Computed values

| Formula | Space group | Case | Functional | Remark | Result |
|---|---|---|---|---|---|
| Ir3Mn(11-20) surface | P-6m2, #187 | 8.0 Å thin film | DFT (PBEsol) | doubtful | average distance from each atom to its closest neighbor 2.521 Å; z_max − z_min of the slab's atomic positions 6.774 Å; shortest nearest-neighbor distance 2.485 Å |
| CoFeSi | - | (010) slab, ca. 7 Å thick, outermost cobalt exchanged for zirconium | DFT (PBEsol) | - | average distance from each atom to its closest neighbor 2.324 Å; separation of the outermost nuclei along the surface normal 7.258 Å; minimum distance d_min from a substitution site to any atom in the rest of the slab 2.559 Å |
| AuBa4Sr(010) surface | P2_1/m, #11 | 16.7 Å thin film | r2SCAN meta-GGA | - | average distance from each atom to its closest neighbor 3.452 Å; z_max − z_min of the slab's atomic positions 16.60 Å; shortest nearest-neighbor distance 3.137 Å |
| Pt4Rh | - | (110) slab, thickness ≈ 9 Å, indexed as {210} in the underlying cubic cell, Ni substituted for the outermost Pt | DFT (PBEsol) | - | average distance from each atom to its closest neighbor 2.554 Å; separation of the outermost nuclei along the surface normal 7.121 Å; minimum distance d_min from a substitution site to any atom in the rest of the slab 2.459 Å |
| NbIr2 | I41/amd | (001) surface, 18.0 Å film | r2SCAN meta-GGA | - | average distance from each atom to its closest neighbor 2.721 Å; z_max − z_min of the slab's atomic positions 16.02 Å; shortest nearest-neighbor distance 2.692 Å |
| half-Heusler NiSbTi(110) surface | - | 12.5 Å thin film | r2SCAN meta-GGA | - | average distance from each atom to its closest neighbor 2.502 Å; z_max − z_min of the slab's atomic positions 10.83 Å; shortest nearest-neighbor distance 2.368 Å |
| CS3Y4(100) surface | I4/mmm, #139 | 5.4 Å thin film | r2SCAN meta-GGA | - | average distance from each atom to its closest neighbor 2.530 Å; z_max − z_min of the slab's atomic positions 3.492 Å; shortest nearest-neighbor distance 2.286 Å |
| ordered Sn0.4Ge0.6Se0.4Te0.6(11-20) surface | R3m, #160 | 6.3 Å thin film | HSE06 hybrid DFT | - | average distance from each atom to its closest neighbor 2.645 Å; z_max − z_min of the slab's atomic positions 4.357 Å; shortest nearest-neighbor distance 2.314 Å |
| InNbTi2(110) surface | P4/mmm, #123 | 4.7 Å thin film | r2SCAN meta-GGA | - | average distance from each atom to its closest neighbor 2.698 Å; z_max − z_min of the slab's atomic positions 2.730 Å; shortest nearest-neighbor distance 2.607 Å |
| CrRu2(100) surface | Pnma, #62 | 10.3 Å thin film | r2SCAN meta-GGA | - | average distance from each atom to its closest neighbor 2.444 Å; z_max − z_min of the slab's atomic positions 9.621 Å; shortest nearest-neighbor distance 2.341 Å |
| TaTiW4(100) surface | Cmmm, #65 | 8.9 Å thin film | r2SCAN meta-GGA | - | average distance from each atom to its closest neighbor 2.666 Å; z_max − z_min of the slab's atomic positions 6.678 Å; shortest nearest-neighbor distance 2.615 Å |
| InSn2(001) surface | I4/mmm, #139 | 22.1 Å thin film | r2SCAN meta-GGA | - | average distance from each atom to its closest neighbor 3.294 Å; z_max − z_min of the slab's atomic positions 19.73 Å; shortest nearest-neighbor distance 3.294 Å |
| In3AsSSe2 | Pmn21 | (100) surface, 4.1 Å film | HSE06 hybrid DFT | - | average distance from each atom to its closest neighbor 2.473 Å; z_max − z_min of the slab's atomic positions 2.995 Å; shortest nearest-neighbor distance 2.389 Å |
| CoSnTi4(101) surface | P4/mcc, #124 | 8.0 Å thin film | r2SCAN meta-GGA | - | average distance from each atom to its closest neighbor 2.450 Å; z_max − z_min of the slab's atomic positions 7.127 Å; shortest nearest-neighbor distance 2.323 Å |
| CuGaLaNi(11-20) surface | R3m, #160 | 4.2 Å thin film | r2SCAN meta-GGA | - | average distance from each atom to its closest neighbor 2.519 Å; z_max − z_min of the slab's atomic positions 2.172 Å; shortest nearest-neighbor distance 2.352 Å |
| ordered Zr0.5Ti0.5Mn2 | - | (10-10) slab, ca. 12 Å thick, outermost manganese exchanged for chromium | DFT (PBEsol) | - | average distance from each atom to its closest neighbor 2.406 Å; separation of the outermost nuclei along the surface normal 11.33 Å; minimum distance d_min from a substitution site to any atom in the rest of the slab 2.123 Å |
| AgAlZr(010) surface | Cmcm, #63 | 8.0 Å thin film | r2SCAN meta-GGA | - | average distance from each atom to its closest neighbor 2.706 Å; z_max − z_min of the slab's atomic positions 6.677 Å; shortest nearest-neighbor distance 2.578 Å |
| ordered BeSe0.5Te0.5(110) surface | I-42d, #122 | 5.7 Å thin film | HSE06 hybrid DFT | - | average distance from each atom to its closest neighbor 2.220 Å; z_max − z_min of the slab's atomic positions 4.304 Å; shortest nearest-neighbor distance 2.136 Å |
| AsCoV | - | (110) slab, thickness: approx. 8 Å, indexing: ordered cell, substitution: Ru for outermost Co | DFT (PBEsol) | - | average distance from each atom to its closest neighbor 2.339 Å; separation of the outermost nuclei along the surface normal 6.263 Å; minimum distance d_min from a substitution site to any atom in the rest of the slab 2.309 Å |
| Au2Pd5Te(100) surface | I4/mmm, #139 | 6.1 Å thin film | r2SCAN meta-GGA | - | average distance from each atom to its closest neighbor 2.732 Å; z_max − z_min of the slab's atomic positions 4.255 Å; shortest nearest-neighbor distance 2.673 Å |
| AsCaPPd2(100) surface | I4mm, #107 | 6.3 Å thin film | r2SCAN meta-GGA | - | average distance from each atom to its closest neighbor 2.490 Å; z_max − z_min of the slab's atomic positions 4.791 Å; shortest nearest-neighbor distance 2.310 Å |
| hexagonal lanthanum oxysulfide(11-20) surface | P-3m1, #164 | 8.0 Å thin film | r2SCAN meta-GGA | - | average distance from each atom to its closest neighbor 2.423 Å; z_max − z_min of the slab's atomic positions 6.199 Å; shortest nearest-neighbor distance 2.269 Å |
| ordered Ti2Ge0.5Si0.5(101) surface | P4/mcc, #124 | 9.6 Å thin film | r2SCAN meta-GGA | - | average distance from each atom to its closest neighbor 2.581 Å; z_max − z_min of the slab's atomic positions 8.279 Å; shortest nearest-neighbor distance 2.507 Å |
| MgPd8(110) surface | I4/mmm, #139 | 11.7 Å thin film | r2SCAN meta-GGA | - | average distance from each atom to its closest neighbor 2.737 Å; z_max − z_min of the slab's atomic positions 9.727 Å; shortest nearest-neighbor distance 2.723 Å |